Relaxed structures from a DFT study of Si on As's site at the perfect screw dislocation in GaAs (F-43m)

They can include metastable forms and reference structures, such as a clean host or a free molecule. Learned potentials proposed many of the starting structures, and made any amorphous part.

The defect in the dipole's cell (As287Ga288Si), relaxed in r2SCAN:
576
Lattice="21.2493 -19.6576 2.0034 20.655 19.6576 -2.0062 0 0 16.0337" pbc="T T T"
Ga 30.108 10.232 -0.972
As 27.776 9.465 -0.757
Ga 13.838 6.889 -0.674
As 13.844 9.341 -0.743
As 25.469 6.179 -0.565
Ga 16.156 10.177 -0.596
Ga 23.126 10.259 -0.57
As 16.154 12.632 -0.56
Ga 25.43 13.558 -0.596
As 18.511 6.123 -0.506
Ga 20.823 6.963 -0.489
As 20.811 9.419 -0.532
As 23.115 12.717 -0.51
Ga 18.462 13.474 -0.474
Ga 18.541 3.67 -0.36
As 18.44 15.928 -0.326
Ga 20.738 16.783 -0.298
Ga 40.73 0.4 0.025
As 20.664 19.233 -0.03
Ga 5.788 0.485 0.11
Ga 30.019 0.531 0.293
As 25.704 -3.654 0.384
Ga 14.12 -2.954 0.383
As 5.686 2.925 0.385
Ga 35.97 3.598 0.432
Ga 28.022 -2.81 0.462
As 33.666 2.721 0.604
Ga 8.001 3.7 0.62
As 11.851 -3.881 0.693
As 8.008 6.166 0.733
As 30.405 -6.94 0.834
Ga 11.81 -6.298 0.774
Ga 31.29 6.952 0.905
As 10.335 9.405 0.982
As 31.291 9.412 0.983
As 9.459 -6.969 1.119
Ga 10.328 6.944 1.063
Ga 32.714 -6.138 1.2
As 28.943 6.25 1.215
Ga 12.666 10.178 1.212
As 32.697 -3.657 1.289
As 12.725 2.785 1.33
Ga 28.963 3.825 1.289
Ga 26.617 10.279 1.29
As 15.017 6.09 1.375
Ga 24.306 6.995 1.447
As 17.325 9.377 1.425
As 24.297 9.452 1.418
As 26.616 12.742 1.361
Ga 14.98 13.45 1.429
Ga 7.04 -2.766 1.525
Ga 15.029 3.632 1.522
As 21.993 6.154 1.523
Ga 17.332 6.921 1.476
Ga 19.637 10.216 1.474
As 19.626 12.671 1.524
Ga 21.934 13.513 1.519
As 4.739 -3.639 1.582
Ga 35.028 -2.924 1.584
As 26.67 2.904 1.578
As 10.71 -0.567 1.659
As 19.712 2.851 1.681
Ga 22.016 3.698 1.666
As 21.9 15.967 1.678
As 34.878 -0.478 1.894
Ga 12.943 0.37 1.918
Ga 26.616 0.433 1.902
As 17.502 -0.452 2.024
As 24.344 -0.396 1.983
Ga 2.283 0.439 2.002
Ga 19.796 0.403 1.971
Ga 37.205 0.369 2.002
As 6.957 -0.33 2.094
As 20.006 -16.807 2.294
Ga 22.307 -15.952 2.308
As 22.199 -3.69 2.287
Ga 17.569 -2.904 2.276
Ga 24.503 -2.837 2.324
As 22.283 -13.497 2.446
As 19.922 -6.987 2.443
Ga 22.232 -6.144 2.446
As 15.268 -3.751 2.404
As 37.165 2.811 2.39
Ga 4.532 3.733 2.406
Ga 17.621 -12.747 2.494
Ga 24.594 -12.659 2.518
As 17.618 -10.287 2.545
As 24.593 -10.2 2.547
Ga 19.931 -9.445 2.494
Ga 15.278 -6.206 2.541
As 15.307 -13.59 2.594
As 26.912 -6.9 2.604
As 29.27 -3.621 2.607
Ga 10.61 -2.913 2.612
Ga 26.906 -9.355 2.679
As 9.174 3.016 2.721
Ga 32.478 3.63 2.739
Ga 12.965 -9.478 2.761
As 12.968 -7.027 2.775
Ga 29.245 -6.089 2.782
As 32.476 6.098 2.838
Ga 30.038 0.601 2.886
Ga 30.113 10.247 3.039
Ga 9.074 0.61 3.066
As 11.521 6.111 3.135
As 33.918 -7.03 3.201
Ga 8.288 -6.1 3.187
Ga 11.522 3.643 3.23
As 30.13 3.006 3.254
Ga 13.84 6.919 3.336
Ga 27.785 7.008 3.273
As 13.831 9.379 3.268
As 27.783 9.465 3.267
As 8.313 -3.628 3.36
Ga 31.572 -2.906 3.358
As 25.47 6.185 3.445
Ga 16.151 10.19 3.411
Ga 23.122 10.251 3.438
As 16.143 12.645 3.448
Ga 25.426 13.55 3.405
As 18.504 6.112 3.503
Ga 20.817 6.955 3.518
As 20.809 9.412 3.475
As 23.113 12.708 3.496
Ga 18.454 13.483 3.535
As 36.22 -3.754 3.569
Ga 3.543 -2.833 3.645
As 16.217 2.81 3.585
Ga 25.496 3.728 3.566
Ga 38.519 -2.906 3.695
As 23.189 2.887 3.688
Ga 18.529 3.656 3.65
As 18.425 15.938 3.686
Ga 20.725 16.79 3.715
As 38.452 -0.455 3.945
As 27.918 -0.33 3.883
As 3.388 -0.393 3.989
As 20.961 -0.423 3.998
Ga 16.262 0.371 3.968
Ga 23.241 0.437 3.971
Ga 40.743 0.4 3.999
As 20.638 19.239 3.991
As 13.934 -0.481 4.069
Ga 5.653 0.441 4.074
Ga 33.894 0.36 4.053
As 23.479 -16.769 4.288
Ga 18.82 -16.002 4.329
As 18.737 -3.726 4.293
Ga 21.037 -2.873 4.263
As 31.659 -0.567 4.321
Ga 18.76 -6.181 4.442
As 25.696 -3.635 4.39
Ga 14.076 -2.926 4.39
As 5.708 2.91 4.395
As 18.799 -13.544 4.477
As 25.761 -13.471 4.529
Ga 21.11 -12.698 4.459
As 21.104 -10.24 4.5
Ga 23.418 -9.398 4.535
As 16.452 -7.022 4.53
As 23.412 -6.939 4.475
Ga 28.001 -2.766 4.45
Ga 35.978 3.626 4.459
Ga 14.143 -12.767 4.643
Ga 16.455 -9.478 4.567
Ga 25.728 -6.095 4.565
As 33.676 2.778 4.647
Ga 28.073 -12.649 4.699
As 14.145 -10.312 4.715
As 28.076 -10.197 4.705
As 11.743 -3.662 4.679
Ga 7.995 3.836 4.68
Ga 11.758 -6.148 4.774
As 7.986 6.258 4.757
Ga 30.402 -9.417 4.936
As 30.412 -6.963 4.851
Ga 31.284 6.935 4.908
As 10.338 9.416 4.993
As 31.288 9.398 4.985
As 9.45 -6.946 5.136
Ga 10.332 6.959 5.07
Ga 32.765 -6.292 5.203
As 28.962 6.162 5.236
As 32.802 -3.878 5.284
Ga 12.665 10.187 5.254
Ga 26.604 10.29 5.295
As 12.719 2.736 5.369
Ga 28.965 3.694 5.353
As 15.012 6.074 5.379
As 17.323 9.374 5.428
As 24.293 9.448 5.427
As 26.599 12.743 5.372
Ga 7.06 -2.809 5.499
Ga 15.027 3.609 5.537
As 21.987 6.155 5.531
Ga 17.327 6.915 5.483
Ga 24.3 6.99 5.457
Ga 19.638 10.215 5.479
As 19.629 12.673 5.527
Ga 14.979 13.447 5.452
Ga 21.941 13.518 5.524
As 4.746 -3.654 5.582
Ga 35.074 -2.957 5.592
As 26.647 2.919 5.588
Ga 9.039 0.558 5.673
As 19.711 2.85 5.685
Ga 22.015 3.701 5.67
As 21.912 15.974 5.678
As 35.134 -0.508 5.934
Ga 19.779 0.4 5.947
Ga 26.753 0.476 5.872
As 17.497 -0.46 5.971
As 6.832 -0.388 6.024
As 24.442 -0.379 5.987
Ga 2.275 0.439 6.047
Ga 37.375 0.371 6.017
Ga 12.848 0.33 6.133
As 20.005 -16.81 6.297
Ga 22.305 -15.96 6.31
As 22.21 -3.681 6.302
Ga 17.559 -2.909 6.27
Ga 24.514 -2.823 6.342
As 15.26 -3.76 6.385
As 37.192 2.807 6.393
Ga 4.527 3.731 6.388
As 22.285 -13.504 6.452
Ga 17.626 -12.737 6.506
Ga 24.595 -12.661 6.527
Ga 19.935 -9.439 6.505
As 19.927 -6.981 6.456
Ga 15.275 -6.215 6.536
Ga 22.238 -6.137 6.458
As 15.314 -13.571 6.615
As 17.622 -10.278 6.559
As 24.588 -10.206 6.555
As 26.901 -6.924 6.607
As 29.228 -3.646 6.589
Ga 12.96 -9.484 6.735
Ga 26.907 -9.381 6.682
As 12.958 -7.028 6.721
As 9.168 2.872 6.654
Ga 29.222 -6.102 6.782
Ga 10.608 -3.014 6.825
Ga 32.43 3.634 6.792
As 31.637 -0.582 6.926
As 32.46 6.102 6.854
Ga 30.108 10.232 7.045
As 10.694 -0.588 7.083
As 11.506 6.104 7.139
Ga 8.268 -6.107 7.208
Ga 31.572 -3.009 7.181
Ga 11.477 3.642 7.205
Ga 27.775 7.023 7.246
As 33.911 -7.02 7.273
As 30.122 2.859 7.333
Ga 13.838 6.891 7.341
As 13.842 9.343 7.272
As 27.775 9.469 7.258
As 8.27 -3.649 7.401
Ga 16.155 10.179 7.42
Ga 23.125 10.259 7.446
Ga 25.429 13.558 7.421
As 18.511 6.123 7.512
As 25.468 6.18 7.451
Ga 20.823 6.963 7.528
As 20.811 9.419 7.485
As 16.153 12.633 7.456
As 23.114 12.717 7.507
Ga 18.461 13.475 7.542
As 36.212 -3.76 7.608
Ga 3.559 -2.825 7.646
As 16.241 2.817 7.601
Ga 25.488 3.723 7.602
Ga 38.509 -2.91 7.718
As 23.179 2.887 7.693
Ga 18.541 3.67 7.657
As 18.439 15.929 7.69
Ga 20.736 16.783 7.718
Ga 33.802 0.313 7.869
Ga 23.23 0.435 7.943
As 38.454 -0.463 8.016
As 3.485 -0.381 8.002
As 20.933 -0.419 7.99
As 27.797 -0.392 7.968
Ga 16.427 0.38 7.972
Ga 40.731 0.399 8.037
As 20.663 19.233 7.984
As 14.185 -0.503 8.057
Ga 5.788 0.485 8.127
As 23.472 -16.767 8.3
Ga 18.832 -15.993 8.339
As 18.721 -3.72 8.299
Ga 21.024 -2.869 8.267
Ga 18.75 -6.177 8.449
As 25.699 -3.655 8.4
Ga 14.12 -2.954 8.4
Ga 30.002 0.558 8.388
As 5.686 2.925 8.402
As 18.806 -13.539 8.484
As 25.762 -13.47 8.54
Ga 21.115 -12.698 8.465
As 21.106 -10.242 8.508
Ga 23.418 -9.402 8.545
As 16.439 -7.015 8.54
As 23.409 -6.947 8.484
Ga 28.017 -2.816 8.5
Ga 35.971 3.6 8.453
Ga 16.445 -9.474 8.577
Ga 25.724 -6.108 8.573
As 33.668 2.726 8.63
Ga 8.001 3.7 8.637
Ga 14.129 -12.751 8.657
Ga 28.069 -12.628 8.743
As 14.124 -10.286 8.724
As 28.075 -10.179 8.731
As 11.852 -3.881 8.71
Ga 11.81 -6.297 8.79
As 8.007 6.166 8.75
Ga 30.408 -9.404 8.947
As 30.403 -6.943 8.854
Ga 31.29 6.952 8.924
As 10.335 9.405 8.999
As 31.292 9.412 9
As 9.459 -6.969 9.135
Ga 10.327 6.945 9.08
Ga 32.71 -6.134 9.222
As 28.94 6.26 9.228
Ga 12.666 10.179 9.228
As 32.683 -3.66 9.335
As 12.725 2.786 9.347
Ga 28.956 3.837 9.3
Ga 26.617 10.279 9.307
As 15.017 6.091 9.391
As 17.324 9.378 9.442
As 24.297 9.453 9.435
As 26.616 12.742 9.378
Ga 14.978 13.454 9.446
Ga 7.039 -2.766 9.543
Ga 15.029 3.633 9.538
As 21.993 6.154 9.54
Ga 17.332 6.922 9.492
Ga 24.307 6.995 9.464
Ga 19.637 10.217 9.49
As 19.624 12.672 9.541
Ga 21.933 13.514 9.536
As 4.739 -3.638 9.599
Ga 35.019 -2.922 9.6
As 26.668 2.903 9.593
As 10.71 -0.567 9.677
As 19.713 2.851 9.698
Ga 22.017 3.697 9.683
As 21.898 15.967 9.695
As 34.899 -0.483 9.929
Ga 12.943 0.37 9.935
Ga 26.615 0.43 9.916
As 17.503 -0.452 10.041
As 24.341 -0.397 9.997
Ga 2.282 0.439 10.018
Ga 19.797 0.402 9.988
Ga 37.213 0.367 10.017
As 6.956 -0.33 10.111
As 20.005 -16.808 10.311
Ga 22.305 -15.954 10.325
As 22.196 -3.691 10.303
Ga 17.569 -2.904 10.293
Ga 24.499 -2.838 10.341
As 15.268 -3.75 10.421
As 37.165 2.81 10.41
Ga 4.531 3.733 10.423
As 22.282 -13.499 10.463
Ga 17.621 -12.747 10.511
Ga 24.592 -12.661 10.535
Ga 19.93 -9.446 10.511
As 19.92 -6.988 10.46
Ga 22.23 -6.145 10.463
As 15.307 -13.589 10.612
As 17.618 -10.287 10.562
As 24.59 -10.204 10.564
As 26.908 -6.906 10.62
Ga 15.279 -6.206 10.558
As 29.276 -3.627 10.613
Ga 10.61 -2.913 10.63
Ga 26.902 -9.359 10.696
As 9.174 3.015 10.738
Ga 12.966 -9.478 10.778
As 12.968 -7.027 10.791
Ga 29.235 -6.084 10.796
Ga 32.476 3.629 10.779
As 32.478 6.099 10.856
Ga 30.096 0.596 10.993
Ga 9.074 0.61 11.083
Ga 30.113 10.247 11.056
As 33.918 -7.031 11.219
Ga 8.289 -6.1 11.204
Ga 11.522 3.644 11.247
As 11.521 6.111 11.152
As 30.12 3.017 11.256
Ga 27.786 7.008 11.291
As 13.831 9.379 11.284
As 27.784 9.465 11.285
As 8.313 -3.628 11.377
Ga 31.564 -2.804 11.386
Ga 13.84 6.919 11.353
Ga 16.151 10.192 11.428
Ga 25.426 13.549 11.422
As 18.504 6.112 11.519
As 25.471 6.185 11.462
Ga 20.817 6.955 11.534
As 20.808 9.412 11.492
Ga 23.122 10.251 11.455
As 16.143 12.647 11.464
As 23.113 12.708 11.513
As 36.218 -3.753 11.585
As 16.218 2.811 11.602
Ga 25.497 3.728 11.582
Ga 18.453 13.484 11.552
Ga 38.515 -2.906 11.711
Ga 3.542 -2.833 11.663
As 23.19 2.887 11.705
Ga 18.529 3.656 11.667
As 18.424 15.939 11.702
Ga 20.724 16.79 11.732
As 27.915 -0.325 11.892
As 38.456 -0.454 11.963
As 3.386 -0.393 12.006
As 20.962 -0.422 12.015
Ga 16.263 0.371 11.985
Ga 23.242 0.437 11.986
Ga 40.744 0.4 12.016
As 20.636 19.24 12.01
As 13.935 -0.481 12.086
Ga 33.836 0.319 12.077
Ga 5.652 0.441 12.091
As 23.479 -16.77 12.305
Ga 18.817 -16.002 12.347
As 18.737 -3.725 12.311
Ga 21.038 -2.873 12.28
Si 31.662 -0.56 12.344
As 25.696 -3.636 12.404
Ga 14.076 -2.926 12.407
Ga 28.001 -2.761 12.446
As 5.708 2.91 12.412
As 18.799 -13.544 12.494
As 25.76 -13.471 12.545
Ga 21.11 -12.698 12.476
As 21.104 -10.24 12.517
As 16.452 -7.021 12.547
As 23.41 -6.94 12.491
Ga 18.76 -6.18 12.459
Ga 35.973 3.631 12.478
Ga 16.456 -9.477 12.584
Ga 23.418 -9.398 12.552
Ga 25.726 -6.095 12.579
Ga 14.144 -12.764 12.663
Ga 28.073 -12.649 12.716
As 14.145 -10.31 12.732
As 28.076 -10.197 12.722
As 11.743 -3.662 12.696
As 33.687 2.766 12.671
Ga 7.995 3.836 12.697
Ga 11.758 -6.147 12.791
As 7.986 6.258 12.774
As 30.414 -6.96 12.863
Ga 31.286 6.936 12.924
Ga 30.401 -9.412 12.951
As 10.338 9.417 13.009
As 31.288 9.399 13.002
Ga 10.331 6.96 13.087
As 9.45 -6.945 13.152
Ga 32.769 -6.286 13.223
As 32.807 -3.881 13.282
As 28.964 6.159 13.254
Ga 12.666 10.184 13.273
Ga 26.605 10.288 13.313
As 12.719 2.736 13.385
Ga 28.969 3.689 13.364
As 15.012 6.073 13.395
As 17.323 9.374 13.445
As 24.293 9.447 13.444
As 26.6 12.741 13.389
Ga 7.059 -2.809 13.516
As 21.988 6.155 13.547
Ga 17.327 6.916 13.5
Ga 24.301 6.989 13.474
Ga 19.637 10.215 13.496
As 19.629 12.673 13.544
Ga 14.98 13.448 13.47
Ga 21.941 13.518 13.541
As 4.745 -3.655 13.599
Ga 35.067 -2.956 13.61
As 26.649 2.918 13.604
Ga 15.027 3.609 13.554
Ga 9.038 0.558 13.69
As 19.712 2.85 13.702
Ga 22.016 3.7 13.686
As 21.911 15.975 13.695
As 35.148 -0.506 13.942
Ga 26.749 0.473 13.875
As 17.498 -0.46 13.988
As 6.831 -0.388 14.041
As 24.44 -0.38 14.006
Ga 19.78 0.4 13.964
Ga 37.378 0.371 14.037
Ga 2.274 0.439 14.065
Ga 12.848 0.33 14.15
As 20.005 -16.809 14.314
Ga 22.305 -15.96 14.327
As 22.211 -3.68 14.32
Ga 17.56 -2.909 14.287
As 15.261 -3.76 14.402
Ga 24.517 -2.824 14.356
As 37.194 2.808 14.408
Ga 4.528 3.732 14.405
As 22.285 -13.504 14.469
Ga 17.628 -12.733 14.523
Ga 24.595 -12.661 14.544
Ga 19.936 -9.437 14.522
As 19.928 -6.979 14.474
Ga 22.239 -6.137 14.475
As 15.318 -13.567 14.633
As 17.624 -10.275 14.576
As 24.589 -10.206 14.571
As 26.903 -6.923 14.621
Ga 15.275 -6.215 14.553
As 29.234 -3.643 14.592
Ga 26.907 -9.38 14.697
As 12.958 -7.027 14.738
As 9.168 2.872 14.671
Ga 12.96 -9.484 14.752
Ga 29.224 -6.098 14.792
Ga 10.608 -3.014 14.842
As 31.634 -0.574 14.85
Ga 32.444 3.634 14.789
As 32.46 6.103 14.871
As 10.694 -0.588 15.099
Ga 8.268 -6.107 15.225
Ga 31.58 -2.988 15.166
Ga 11.477 3.642 15.222
As 11.506 6.104 15.155
As 33.915 -7.026 15.29
Ga 27.778 7.017 15.265
As 8.27 -3.649 15.417
As 30.131 2.862 15.351
As 36.216 -3.759 15.624
As 16.241 2.817 15.618
Ga 25.49 3.721 15.617
Ga 38.511 -2.909 15.737
Ga 3.559 -2.825 15.664
As 23.18 2.887 15.711
Ga 33.777 0.304 15.849
As 38.453 -0.462 16.038
As 3.485 -0.38 16.019
As 20.934 -0.418 16.008
As 27.792 -0.389 15.982
Ga 16.426 0.38 15.988
Ga 23.231 0.435 15.961
As 14.185 -0.503 16.073
As 23.472 -16.767 16.317
As 18.722 -3.719 16.316
Ga 21.025 -2.869 16.284
Ga 18.832 -15.991 16.356
As 18.808 -13.538 16.501
Ga 21.116 -12.696 16.482
As 21.108 -10.24 16.525
As 23.412 -6.945 16.501
Ga 18.751 -6.176 16.467
As 25.763 -13.469 16.557
Ga 16.445 -9.472 16.594
Ga 23.42 -9.4 16.561
As 16.439 -7.014 16.557
Ga 25.727 -6.107 16.587
Ga 14.129 -12.75 16.673
As 14.125 -10.284 16.741
As 28.077 -10.177 16.747
Ga 28.07 -12.627 16.76
Ga 30.409 -9.403 16.963
